DFT results

| crystal | space group | functional | elastic Debye temperature [K] |
|---|---|---|---|
| Ba3CuIn | C2/m | GGA-PBEsol | 112.2 |
| Ta2Pd18In3Ga intermetallic | I4/mmm, No. 139 | MACE-MPA-0 (machine-learned potential) | 317.0 |
| CsRbSr2Sb2 (cesium rubidium strontium antimonide) | P4mm, No. 99 | optB88-vdW | 123.8 |
| TiCoGe (titanium cobalt germanide) | Pnma, No. 62 | GGA-PBEsol | 474.9 |
| Zr2PtGeSi | C2/m | r2SCAN meta-GGA | 369.1 |
| NaBeP (sodium beryllium phosphide) | P4/nmm, No. 129 | GGA-PBEsol | 543.7 |
| SrCaPd2P2 | Pmm2 | MACE-MPA-0 (machine-learned potential) | 298.8 |
| ZnIn2SnN4 (zinc indium tin nitride) | Pmm2, No. 25 | GAM | 406.0 |
| ordered Ba0.5Ca0.5O | P4/mmm, No. 123 | DFT-LDA | 411.1 |
| CsRbAg6Te3S | Cm, No. 8 | r2SCAN meta-GGA | 119.4 |
| Au2Zn2Al intermetallic | Cmc2_1, No. 36 | r2SCAN meta-GGA | 223.8 |
| Ba3Al2Bi4 | C2/m | SevenNet-l3i5 (machine-learned potential) | 108.0 |
| Mn4VPtC2 (manganese vanadium platinum carbide) | Immm, No. 71 | r2SCAN meta-GGA | 609.1 |
| Y3Ga2Ge2 | C2/m | GGA-PBEsol | 339.8 |
| LiRhS2 | P-3m1 | GGA-PBEsol | 393.4 |
| CuAuIn4 intermetallic | I422, No. 97 | PET-MAD-S 1.6 (machine-learned potential) | 153.9 |
| Ni5PtAl2 intermetallic | I4/mmm, No. 139 | PET-OMat-S (machine-learned potential) | 434.5 |
| Pd7Cu4In intermetallic | P-1, No. 2 | GGA-PBEsol | 304.9 |
| La4PtNi3 intermetallic | Pmm2, No. 25 | PET-OMat-S (machine-learned potential) | 141.8 |
| La2Rh2Au intermetallic | P2/m, No. 10 | GGA-PBEsol | 182.1 |
| Mg2AgInS4 (magnesium silver indium sulfide) | Cm, No. 8 | GGA-PBEsol | 247.2 |
| BaLaCuS3 (barium lanthanum copper sulfide) | P2_1/m, No. 11 | GGA-PBEsol | 278.6 |
| K2Na2PbO4 | C2/m | SevenNet-l3i5 (machine-learned potential) | 314.7 |
| Al2SeSTe | Cc | SevenNet-0 (machine-learned potential) | 214.4 |